[HSE] an O vacancy with 2 N in place of 2 O beside it near the interface of amorphous HfO2 on amorphous InGaZn4O7, 0.6 Å into the amorphous InGaZn4O7 from interface 1 (remark: one site in one model; the glass itself may hold the carrier; involves a charge at which two N have bonded as N2 or its anion; the defect moves or rebonds away from this site; includes a wider rearrangement of the stack; an unsure charge correction; this method missed its lab check): E(+6/+2) − E_V, with E_V of amorphous InGaZn4O7 = 1.69 eV
[TASK] Ag_i near the a-Al2O3/a-InGaZn4O7 interface, 0.1 Å from interface 1 on the a-InGaZn4O7 side, q = +3: 4 O neighbours, q = +1: 4 O + 1 Zn neighbours (remark: one site in one model; one charge is only metastable; the glass itself may hold the carrier; includes a wider rearrangement of the stack; the defect moves or rebonds away from this site; not converged with the cell's size; its depth differs with its charge): E(+2/+1) − E_V, with E_V of amorphous InGaZn4O7 = -0.16 eV